First-principles data

* TiGeSi (110) surface [F222], film 6.4 angstroms in thickness: PBE mean NN distance 2.480 angstrom, slab thickness between the outermost nuclei 6.027 angstrom, closest atom–atom distance 2.434 angstrom
* Ta<sub>2</sub>WCo<sub>9</sub> [R3m]: PBEsol length of lattice vector a 5.069 angstrom, unit cell dimension c 18.42 angstrom, ρ 13.08 g cm⁻³, mean NN distance 2.451 angstrom, mean nearest-neighbour (NN) distance of tantalum for a coordination number of 12 2.546 angstrom
* r-boron nitride, 2D form, 2-layer: rev-vdW-DF2 mean NN distance 1.449 angstrom, thickness between the outermost atoms 3.283 angstrom, average layer-to-layer distance 3.282 angstrom
* TiPtSi [F-43m]: PBE length of lattice vector a 5.895 angstrom
* HfTiCSi [Pmc21]: PBE electronic density of states near the Fermi level (within about 0.2 eV) 0.324 states/eV per atom
* ordered Hf<sub>0.5</sub>Zr<sub>0.5</sub>GeO<sub>4</sub> [I-4]: HSE03 calculated largest E<sub>g</sub> near the Fermi energy 5.649 eV, calculated energy gap between occupied and unoccupied states 5.649 eV
* ordered Al<sub>1.5</sub>In<sub>0.5</sub>BN<sub>3</sub> [P1]: PBE+D3(BJ) (remark: doubtful: it includes the strain energy of another functional's geometry) formation energy -1.02 eV atom⁻¹
* SnSSe [C2/m], 2D form, 2-layer: PBE+D3(BJ) valence band maximum below the vacuum level 6.09 eV
* TiVO<sub>4</sub> (100) surface [I-4m2], film 7.5 angstroms in thickness: LDA (remark: doubtful: it includes the strain energy of another functional's geometry) surface formation energy 0.80 J m⁻²
* alpha-quartz germania [P3<sub>1</sub>21]: TPSS (remark: doubtful: it includes the strain energy of another functional's geometry) formation energy -1.55 eV atom⁻¹; vs lab value: formation enthalpy -551 kJ/mol (hexagonal, 298 K)
* rock-salt ZnO [Fm-3m]: PBE+D3(BJ) length of lattice vector a 4.302 angstrom; vs lab value: a = 4.275 Å (rocksalt, high-pressure phase, X-ray diffraction)
* ferroelectric LiTaO3 [R3c], (11-20) surface, 10.3 Å film: PBEsol electron affinity (EA) 3.40 eV
* ordered Cd<sub>0.4</sub>Zn<sub>0.6</sub>Se<sub>0.8</sub>Te<sub>0.2</sub> (100) surface [Imm2], film 8.5 angstroms in thickness: PBE electron affinity (EA) 4.09 eV
* TiTaAlC (10-10) surface [P-3m1], film 13.3 angstroms in thickness: PBE mean NN distance 2.295 angstrom, slab thickness between the outermost nuclei 12.01 angstrom, closest atom–atom distance 2.040 angstrom
* ordered SnSe<sub>0.5</sub>S<sub>1.5</sub> [P-3m1], 2D form, 2-layer: PET-OMat-S+D3(BJ) (machine-learned potential) cleavage energy E<sub>cl</sub> 0.34 J m⁻²
* CrNb<sub>2</sub>CN<sub>2</sub> [Immm]: PBEsol mean atomic volume 10.1 Å3/atom
* HfCoNiSi2 [C2/m], (010) surface, 7.4 Å film: MACE-MPA-0 (machine-learned potential) surface formation energy 2.20 J m⁻²
* Mg6SiSn2 [Immm]: PBE (remark: doubtful: it includes the strain energy of another functional's geometry) formation energy -0.17 eV atom⁻¹
* W4As4IBr3 [Pm]: r2SCAN electronic density of states near the Fermi level (within about 0.4 eV) 0.403 states/eV per atom
* Na<sub>3</sub>VO<sub>4</sub> (sodium orthovanadate) [I-42m], (100) slab, film 5.0 angstroms in thickness: PBEsol mean NN distance 1.882 angstrom, slab thickness between the outermost nuclei 3.732 angstrom, closest atom–atom distance 1.694 angstrom
* MoSeTe [Pmn2<sub>1</sub>], 2D form, 1L: r2SCAN (remark: doubtful: it includes the strain energy of another functional's geometry) formation energy -0.42 eV atom⁻¹
* V<sub>2</sub>TaTiC<sub>4</sub> [P2/c], vanadium-site Cr (Cr<sub>V</sub>) (site 2 of 2), doped with 25% chromium: r2SCAN electronic density of states near the Fermi level (within about 0.4 eV) 0.383 states/eV per atom, spin polarization near E<sub>F</sub> 1.06 %, net spin magnetic moment per cell 1.867 μ_B, largest single-site spin moment (m<sub>max</sub>) 1.893 μ_B
* cubic scandium nitride: PBEsol polycrystalline Poisson's ratio ν (Hill average) 0.190, longitudinal sound velocity v<sub>l</sub> (polycrystalline) 9.969 km/s, speed of sound (shear waves, polycrystal) 6.165 km/s, θ<sub>D</sub> from the mean sound velocity 906.6 K; vs lab value: Debye temperature 721 K
* NbSnS<sub>4</sub>, 2D form: PBEsol E<sub>vac</sub> − E<sub>F</sub> 5.65 eV